RPBE-D3(0) on r2SCAN+rVV10 geometries gives a single Br atom on free-standing monolayer 1H-MoS₂ with O substituting one S in the top layer (remark: r2SCAN+rVV10 missed the one such barrier measured; bonds of the sheet break open; new bonds form within the sheet; partly strain, at r2SCAN+rVV10's lattice constant) an E(TS) − E(sheet) − E(free atom) for passage through the sheet of 7.99 eV, an energy of the penetration transition state referenced to ½ Br₂ of 9.11 eV and a relative energy of the penetration transition state, pristine-sheet adatom reference of 8.71 eV. RPBE gives a single W adatom on Al(111) under 3% of biaxial compression (remark: not checked against measurements; the adatom is metastable, as it's lower once it enters or rearranges the surface) a minimum activation energy for surface diffusion by hopping of 0.511 eV. r2SCAN ΔSCF on r2SCAN+rVV10 geometries predicts that a Si atom (in H2ISi; bonded to 2 H and I, and to O of the surface) of reacted SiH2I2 (split into H2ISi (on La and O) and I (on La)) on bare h-La₂O₃(0001) (areal coverage of 0.83 per square nanometer) (remark: its lab check passed, but had no case like this; other products may be lower; a little less sure, as it converged slowly) has a BE(Si 2p3/2) relative to E_vac of the surface prior to adsorption (single-line experimental calibration) of 106.34 eV. r2SCAN predicts that a free-standing 1.48 nm diameter [100] nanowire of HfSi2 [Cmcm] (39 atoms per repeat, as Hf13Si26) (remark: not checked against measurements; partly reconstructed from the ideal cut) has an E − E_bulk per atom at 0 K of 0.487 eV atom⁻¹ and a surface excess energy based on nominal area at 0 K of 1.79 J m⁻². r2SCAN+rVV10 gives Sn_2 cluster on the bare WC(0001) surface with W as the outermost layer (most stable structure located, not reacted with the substrate) (remark: this method missed its lab check) a −E_form per atom of the adsorbed cluster, relative to isolated adatoms (positive = stable) of 0.31 eV, an energy cost of splitting off one atom as an isolated adatom of 0.63 eV and a per-atom atomisation energy of the adsorbed cluster into gas-phase atoms, leaving the clean slab of 4.51 eV. r2SCAN+rVV10 predicts that the 180° domain wall on (110) in polar orthorhombic (Pca21) Hf0.75Zr0.25O2 (a twin that exchanges a and b, by the operation (b,-a,-c), cations ordered with one Zr in each 12-atom cell) (remark: not checked against measurements; the cell's two walls differ) has a wall energy of 558.9 mJ/m², an Eb for whole-wall migration by one step, oxygen staying within its cation tetrahedron of 101.5 mJ/m² and a field needed for barrier-free propagation of the wall as a whole at T = 0 K (oxygen stays in the same cation tetrahedron) of 11 MV/cm. rev-vdW-DF2 gives the reaction Hf(HN(CH3)2)(N(CH3)2)(NH2)(Cp)* → Hf(N(CH3)2)(NH2)(Cp)* + HN(CH3)2* on Hf/N-terminated HfN(100) (remark: this method puts whole depositions too far uphill) a reaction energy for separately adsorbed reactants and products of -0.80 eV. HISS predicts that O_i near the a-Al₂O₃/a-InGa₃Zn₂O₈ interface (0.2 Å from interface 1 in a-InGa₃Zn₂O₈, bonded to 1 O for q = +2 and to 2 Ga + 2 Zn for q = -2) (remark: one site in one model; includes a wider rearrangement of the stack; the same calculation in HSE06 missed its lab check) has an ε(+2/+1) − E_VBM, a-InGa₃Zn₂O₈ of 1.65 eV. HSE06 gives a Si dangling bond (backed by two Si and one Ge, a centre of the Pb family) near the interface of SiO₂ on Si₀.₇₅Ge₀.₂₅(001) coherently strained to Si (0.9 Å into the Si0.75Ge0.25 from interface 1, total charge 0, reaction: Si-H + H2S → Si-SH + H2) (remark: one path at one site in one model; the reactants have a lower arrangement; not checked against measurements) an activation energy of the forward reaction of 1.23 eV. r2SCAN gives O_i near the a-HfO₂/a-InGa₃Zn₂O₈ interface (1.0 Å inside amorphous InGa₃Zn₂O₈ from interface 2, 1×Hf + 1×In + 2×O bonding in charge state +2, 2×Hf + 1×In in charge state -2) (remark: one site in one model; the glass itself may hold the carrier; the defect moves or rebonds away from this site; not converged with the cell's size; the same calculation in HSE06 missed its lab check) an ε(0/-2) − E_VBM, a-InGa₃Zn₂O₈ of 1.20 eV. HSE06 gives Al on a lattice site neighboring Be on a lattice site in diamond (carbon) (lowest-energy configuration for each charge state) a (+/0) thermodynamic transition level above the valence band edge of 0.54 eV, a pressure derivative of the (+1/0) level position above the valence-band maximum of 1 meV/GPa and a pressure dependence of the (+1/0) level depth below EC, d(EC − ET)/dP of 4 meV/GPa. B3LYP-D4/C-PCM gives the first intermediate in the aqueous cleavage of the Al-As bond of AlCl2(H2O)-AsH2 (a cluster model of AlAs) by H3PO4 (3 further explicit waters, etchant at 1 mol/L, a path on which the metal first binds the new group; at this point: with the bond whole and no new group other than water on the metal) an internuclear distance of the scissile Al–As bond to the leaving group of 2.716 Å. ωB97X-D3(BJ) gives the gas-phase abstraction Ru(acac)2(CO)2 + CH3 → Ru(CH3C(O)CHC(CH2)O)(acac)(CO)2 + CH4 (acac: acetylacetonate) a Hirshfeld stockholder charge on the first product's ruthenium atom of 0.45 e, a C-H bond length in the second product (bond formed by the reaction) of 1.10 Å, a second-product Mayer bond order for the newly created C–H bond of 1.00 and a charge on the carbon centre in the second product by Hirshfeld partitioning of -0.17 e. rev-vdW-DF2//r2SCAN+rVV10 gives the reaction TiCl4 → TiCl3* + Cl* (dissociative adsorption) on clean AlN(10-10) (periodic surface cell, 0.93 nm²) (remark: r2SCAN+rVV10 missed its lab check on barriers; other bonds change too; the saddle covers only part of the step) an activation energy from the start of the reaction path of 1.23 eV, a transition state energy with respect to the isolated reactants of -3.10 eV and a reverse barrier of 0.63 eV. PBEsol ΔSCF on r2SCAN+rVV10 geometries gives a Si atom (in Cl3Si; bonded to 3 Cl, and to O of the surface) of reacted SiCl4 (split into Cl3Si (on Hf and O) and Cl (on Hf)) on fluorinated monoclinic HfO2(001), with 7.6 bridging F per nm² (coverage 0.95 per nm²) (remark: its lab check passed, but had no case like this; one of several forms of this termination; the surface is metastable, as it has a lower form; other products may be lower) a BE(Si 2p3/2) relative to E_vac of the surface prior to adsorption (single-line experimental calibration) of 108.90 eV. optB88-vdW//rev-vdW-DF2 gives Si₃H₈_ad + F_ad → SiH₃SiH₂SiH₂_ad + HF_ad on HfSi(210) (Si-terminated, b < c < a) (remark: the same calculation in rev-vdW-DF2 missed its lab check; an adsorbate has partly split; the barrier may be too low, as DFT didn't follow the whole path) an activation barrier from reactants adsorbed at infinite separation of 1.89 eV. r2SCAN ΔSCF gives a hydroxyl's O at interstitial H (charge +1) in amorphous gallium zinc oxide with an atomic Ga:Zn ratio of 5:1 (remark: a learned potential made the glass; without the cell's charged background, about 0.2 eV higher per unit of positive charge; some sites include a lasting rearrangement of the glass) a mean O 1s binding energy of 33 sites minus that of all O atoms in the defect-free film of 1.42 eV, a lowest O 1s core-level shift among 33 sites, relative to the mean O 1s binding energy of the defect-free film of 0.62 eV, a ΔBE(O 1s) relative to the O mean in the defect-free film (max of 33 sites) of 2.41 eV, an O 1s BE shift vs. the defect-free film's O mean (average of the 24 sites with 2 Ga as bonded neighbors) of 1.47 eV, a relative O 1s binding energy (O mean in the defect-free film set to zero), mean across the 3 sites with 2 Ga + 1 Zn coordination of 1.30 eV and a relative O 1s binding energy (O mean in the defect-free film set to zero), mean across the 4 sites with 1 Ga + 1 Zn coordination of 1.17 eV. harmonic transition-state theory on r2SCAN+rVV10//rev-vdW-DF2 predicts that the reaction COOH* → CO2* + H* on Si/Ti-terminated C54-TiSi2(131) (axes a < b < c) (remark: the same calculation in rev-vdW-DF2 missed its lab check on barriers) has a decadic logarithm of the forward rate coefficient in s⁻¹ at 200 °C of 9.5, a decadic logarithm of the forward rate coefficient in s⁻¹ at 300 °C of 10.1, a decadic logarithm of the forward rate coefficient in s⁻¹ at 400 °C of 10.5 and a log10(k_rev/s⁻¹) at 300 °C, per site at unit coverages of 4.4. RPBE//rev-vdW-DF2 predicts that the elementary step CH₃CH₂I(ad) → CH₂CH₂I(ad) + H(ad) on acac-modified Ru(0001) (ligand density 2.5 nm⁻²) (1.59 nm² cell, acac: acetylacetonate) (remark: not checked against measurements; an adsorbed state may be short-lived) has a reaction energy for separately adsorbed reactants and products of -0.16 eV. HSE06 gives Rh on Al's site in Al4Sb3As [P-43m] (an ordered alloy) (remark: spin-orbit coupling matters here, and is left out; less sure for a partly filled d or f shell; a charge may not be stable) a (−/2−) thermodynamic transition level above the valence band edge of 1.35 eV and a (−/2−) thermodynamic transition level below the conduction band edge of 0.07 eV. HSE06 + transition-state theory with r2SCAN prefactors predicts that one H sitting in an O vacancy of amorphous In-Si oxide having In:Si = 14:1 (site average) (remark: a learned potential made the glass; not checked against measurements; in r2SCAN it would probably ionise first at some sites) has a log₁₀ Γ (Γ in s⁻¹), minimum-barrier hop from metal-bonded H to hydroxyl, charge +1, T = 100 °C of 0.0, a log₁₀ Γ (Γ in s⁻¹), minimum-barrier hop from metal-bonded H to hydroxyl, charge +1, T = 250 °C of 3.8 and a log₁₀ Γ (Γ in s⁻¹), minimum-barrier hop from metal-bonded H to hydroxyl, charge +1, T = 400 °C of 5.9. HSE06 gives interstitial H in amorphous SnO2 (mean over sites) (remark: a learned potential made the glass; not checked against measurements; the RPA puts such levels lower in energy) a (+1/-1) CTL below the CBM (hydridic H only at charge -1) of -1.54 eV. r2SCAN+rVV10 on rev-vdW-DF2 geometries gives an ordered monolayer of the phosphonic acid C12H27O3P (R-PO(OH)2 → RPO3H* + ½ H2, R = dodecyl) on bare Ta(110) (remark: this kind of calculation missed its lab check) a surface coverage that minimizes the energy per molecule (out of 3.72, 4.35 and 5.21) of 3.72 molecules/nm². r2SCAN on r2SCAN+rVV10 geometries gives the reaction B-N + H2S → B-SH + H-N of one molecule with one B-N bond in amorphous sp²-bonded BN (at one 1.48 Å bond picked for a low transition state and for a low product, with the attacked B bonded to 3 N, and the leaving N to 3 B at angles of 102° and 143° to the bond) (remark: not checked against measurements; the glass is a bond-switching model) an energy of the unreacted molecule adjacent to the bond vs. the isolated molecule and guest-free glass of -0.12 eV.